transition-state theory on optB88-vdW//r²SCAN+rVV10 gives the reaction O-H* + acetone → O-(acetone·H)* on non-crystalline HfO2 with 6.7 surface OH groups per square nanometer (supercell area 1.19 nm², p_gas = 10 Pa) (remark: r2SCAN+rVV10 missed its lab check on sticking probabilities; a lower path may exist; includes a surface proton's move; one patch of a glass that a learned potential made; the product can fall back, so it assumes a further step that takes 1 s; with estimated vibrations) a log10 of the net rate per site in s⁻¹, ignoring competing reactions (150 °C) of -10.9, a log10 of the net rate per site in s⁻¹, ignoring competing reactions (250 °C) of -11.7, a log10 of the net rate per site in s⁻¹, ignoring competing reactions (350 °C) of -12.3 and a log10 of the net rate per site in s⁻¹, ignoring competing reactions (450 °C) of -12.7.